First-principles data

## TiSnAs2 [P-3m1], spin-restricted
r2SCAN+rVV10 results
atomic volume: 20.4 A^3/atom

## RhZn3Sb3 [Pm], spin-restricted
r2SCAN+rVV10 results
atomic volume: 20.9 A^3/atom

## Mn4Si3 [P2/m]
DFT (r2SCAN) results
atomic volume: 12.4 A^3/atom

## Nb3S4 [Pnnm]
r2SCAN+rVV10 results
D_calc: 5.52 g/cm3
signed distance to the hull of all other phases (positive above): 35 meV per atom
cohesive energy (E_coh): 5.94 eV per atom
DOS(E_F): 0.34 per eV per atom

## Cr2SnTe5 [P3]
r2SCAN+rVV10 results
D_calc: 6.30 g/cm3
signed distance to the hull of all other phases (positive above): 24 meV per atom
cohesive energy (E_coh): 3.27 eV per atom
DOS(E_F): 0.37 per eV per atom

## Ag2FeGaTe4 [P-4m2]
hybrid DFT (HSE06) results
calculated minimum direct band gap: 0.79 eV
calculated band-gap energy (incl. SOC): 0.78 eV

## CaBiO(PO4) [P21/c]
r2SCAN+rVV10 results
remark: the crystal is unstable
O2 release energy: 3.64 eV per molecule

## RbBa3CrTiRu2O12 [Cmme]
DFT (r2SCAN) results
K_0: 172 GPa

## Ti2Mn3Fe [P63/mmc], double counting: fixed, bands: pbesol, kelvin: 600
PBEsol+DMFT at 600 K with a fixed double counting, paramagnetic results
band gap of the paramagnetic state from DMFT: 0.0 eV
mass enhancement m*/m from DFT+DMFT: 1.65
DMFT-calculated electronic heat capacity coefficient per f.u.: 38.0 mJ/(mol K²)
largest PM-state long-lived site magnetic moment along one axis calculated with DMFT: 0.68 μ_B
maximum DMFT instantaneous local moment √⟨m_z²⟩: 2.17 μ_B

## GaNbO2 [Pm]
DFT (r2SCAN) results
formation energy per atom: -2.04 eV per atom

## Nb3Mn20C6 [Fm-3m], double counting: fixed, bands: pbesol, kelvin: 600
PBEsol+DMFT at 600 K with a fixed double counting, paramagnetic results
band gap of the paramagnetic state from DMFT: 0.0 eV
mass enhancement m*/m from DFT+DMFT: 3.16
DMFT-calculated electronic heat capacity coefficient per f.u.: 442.2 mJ/(mol K²)
largest PM-state long-lived site magnetic moment along one axis calculated with DMFT: 1.76 μ_B
maximum DMFT instantaneous local moment √⟨m_z²⟩: 2.62 μ_B

## SrSnO2 [P4/nmm]
DFT (r2SCAN) results
atomic volume: 22.8 A^3/atom

## CoNi2Sn2 [Pnma], double counting: fixed, bands: pbesol, kelvin: 600
PBEsol+DMFT at 600 K with a fixed double counting, paramagnetic results
band gap of the paramagnetic state from DMFT: 0.0 eV
mass enhancement m*/m from DFT+DMFT: 1.48
DMFT-calculated electronic heat capacity coefficient per f.u.: 15.0 mJ/(mol K²)
largest PM-state long-lived site magnetic moment along one axis calculated with DMFT: 0.27 μ_B
maximum DMFT instantaneous local moment √⟨m_z²⟩: 1.40 μ_B

## Ru3Se5F2 [P21]
r2SCAN+rVV10 results
atomic volume: 17.0 A^3/atom

## NdCoGe [P4/nmm]
DFT (r2SCAN) results
formation energy per atom: -0.61 eV per atom

## Sr2YAlO5 [Ima2]
DFT (r2SCAN) results
calculated minimum direct band gap: 4.66 eV

## Ba5Sb4 [Cmce]
G0W0@r2SCAN (with r2SCAN's spin-orbit coupling added) results
calculated minimum direct band gap (G0W0+SOC): 1.24 eV
calculated E_g,dir − E_g (G0W0+SOC): 0.32 eV

## Ca2Cu3Mn3Tc8O24 [Pm-3]
hybrid DFT (HSE06) results
calculated minimum direct band gap: 1.82 eV
D_calc: 6.19 g/cm3
signed distance to the hull of all other phases (positive above): 41 meV per atom

## Co3Ni2Pd2Cu5 [P4/nmm]
DFT (r2SCAN) results
formation energy per atom: -0.04 eV per atom

## CuSiO3 [P-1]
r2SCAN+DMFT at 600 K, paramagnetic results
maximum DMFT instantaneous local moment √⟨m_z²⟩: 0.95 μ_B
largest PM-state long-lived site magnetic moment along one axis calculated with DMFT: 0.90 μ_B

## BiTa2S7 [P21/m]
r2SCAN+rVV10 results
D_calc: 5.94 g/cm3
signed distance to the hull of all other phases (positive above): 63 meV per atom
cohesive energy (E_coh): 4.89 eV per atom
DOS(E_F): 0.14 per eV per atom

## YMgAuO3 [P63mc]
DFT (r2SCAN) results
formation energy per atom: -2.58 eV per atom

## Fe2AlIrO6 [Pnnm]
DFT (r2SCAN) results
formation energy per atom: -1.71 eV per atom

## RaAc2O4 [Fd-3m]
hybrid DFT (HSE06) results
formation energy per atom: -3.09 eV per atom

## K2LiSb3O9 [P-3]
DFT (r2SCAN) results
magnetic moment: 0.00 Bohr magnetons per atom

## ZrNb2Fe4Co [R3m], double counting: fixed, bands: pbesol, kelvin: 600
PBEsol+DMFT at 600 K with a fixed double counting, paramagnetic results
band gap of the paramagnetic state from DMFT: 0.0 eV
mass enhancement m*/m from DFT+DMFT: 1.96
DMFT-calculated electronic heat capacity coefficient per f.u.: 63.9 mJ/(mol K²)
largest PM-state long-lived site magnetic moment along one axis calculated with DMFT: 0.97 μ_B
maximum DMFT instantaneous local moment √⟨m_z²⟩: 2.05 μ_B

## NiTi2Te5 [C2/m]
r2SCAN+rVV10 results
remark: the magnetic order is undecided
maximum magnetic moment on an individual atom: 0.46 μ_B
μ_0M: 0.01 T
magnitude of the spin polarisation of the Fermi-level density of states: 9 %
energy by which FM order is favored over the best competing order: -3 meV per magnetic atom

## rutile MoO2
r2SCAN+U results
shear modulus G: 100 GPa
elastic modulus (E): 263 GPa

## CuSbSe2 [Cmc21]
DFT (r2SCAN) results
D_calc: 5.71 g/cm3
signed distance to the hull of all other phases (positive above): 30 meV per atom
cohesive energy (E_coh): 3.09 eV per atom

## Zn2GaO3(NO3) [P-1]
r2SCAN+rVV10 results
D_calc: 4.58 g/cm3
cohesive energy (E_coh): 4.10 eV per atom

## Cu3Ga2P4 [R-3m]
r2SCAN+rVV10 results
D_calc: 4.95 g/cm3
signed distance to the hull of all other phases (positive above): 84 meV per atom
cohesive energy (E_coh): 3.84 eV per atom
DOS(E_F): 0.28 per eV per atom

## B12Se6S12 [R-3]
r2SCAN+rVV10 results
atomic volume: 18.8 A^3/atom